Simulation summary

Q: What does HSE06 on r2SCAN+rVV10 geometries give for AbbA-BccB-CaaC-stacked 3-layer InSe (planes listed from the bottom, A/B/C for anions, vertical displacement field given as D/ε0, positive values point upward, coordinates frozen, lower vacuum potential subtracted from upper, not counting the external field's own drop) (remark: not checked against measurements)?
A: The electrostatic potential step Δφ at -2 V/nm is -4288.8 mV, the electrostatic potential step Δφ at 0 V/nm is 1.4 mV and the electrostatic potential step Δφ at 2 V/nm is 4291.5 mV.

Q: What does DFT-LDA give for AbA/CaC/AbA-stacked 3-layer MoS2 (planes listed from the bottom, A/B/C for anions, vertical displacement field given as D/ε0, positive values point upward, coordinates frozen, lower vacuum potential subtracted from upper, not counting the external field's own drop) (remark: not checked against measurements)?
A: The electrostatic potential step Δφ at -2 V/nm is -3120.1 mV, the electrostatic potential step Δφ at -1 V/nm is -1560.1 mV, the electrostatic potential step Δφ at -0.4 V/nm is -624.1 mV, the electrostatic potential step Δφ at 0 V/nm is 0.0 mV, the electrostatic potential step Δφ at 0.4 V/nm is 624.1 mV and the electrostatic potential step Δφ at 1 V/nm is 1560.1 mV.

Q: What does rev-vdW-DF2 give for a 3-layer stack of BN in Ab Bc Ab stacking (sites lettered from the bottom, anions in capitals, in an applied vertical field D/ε0, positive upward, atoms held fixed, steps are vacuum above minus below, without the applied field's own drop) (remark: not checked against measurements)?
A: The electrostatic potential step Δφ at -2 V/nm is -1256.8 mV, the electrostatic potential step Δφ at -1 V/nm is -628.5 mV, the electrostatic potential step Δφ at -0.4 V/nm is -251.4 mV, the electrostatic potential step Δφ at 0 V/nm is 0.0 mV, the electrostatic potential step Δφ at 0.4 V/nm is 251.4 mV and the electrostatic potential step Δφ at 1 V/nm is 628.5 mV.

Task: estimate the r2SCAN+rVV10 result for monolayer WS2 on monolayer MoS2 at 0° twist with AbA BcB stacking (sites lettered from the bottom, anions in capitals, strained to a common lattice, in an applied vertical field D/ε0, positive upward, atoms held fixed, steps are vacuum above minus below, without the applied field's own drop) (remark: not checked against measurements).
Answer: electrostatic potential step Δφ at -2 V/nm -2062.4 mV, electrostatic potential step Δφ at -1 V/nm -1042.2 mV, electrostatic potential step Δφ at -0.4 V/nm -430.2 mV, electrostatic potential step Δφ at 0 V/nm -22.2 mV, electrostatic potential step Δφ at 0.4 V/nm 385.7 mV and electrostatic potential step Δφ at 1 V/nm 998.1 mV